Crystal  Symmetry  Case  Theory  Result
GaHgSbTe  #160  -  DFT-r2SCAN  atomic volume 32 Å³ per atom
intermetallic LiNi5  #155  spins ferromagnetic  DFT-PBEsol  a-axis lattice constant 4.247 Å; lattice parameter c 11.96 Å; theoretical density 8.010 g/cm³; ⟨dNN⟩ 2.431 Å
Pt2SnSSe5  #156  -  r2SCAN+D3(BJ)  calculated E_gap 0.0 eV
K2GeClBr5  #107  -  PET-OMat-S (machine-learned potential)  E_f -1.3 eV/atom
intermetallic LuFeZn4  #216  -  DFT-PBEsol  magnetization M 0.2 μB per atom
Sn5SiN8  #166  -  DFT-PBEsol  directionally averaged hole effective mass (harmonic mean) 0.786 m_e
zirconium aluminum nitride (Zr7AlN2)  #225  -  BEEF-vdW  atomic volume 19 Å³ per atom
mercury cadmium telluride (HgCd2Te3)  #8  on the lattice of HgZn2Te3  DFT-HSE06  calculated minimum direct energy gap 1.486 eV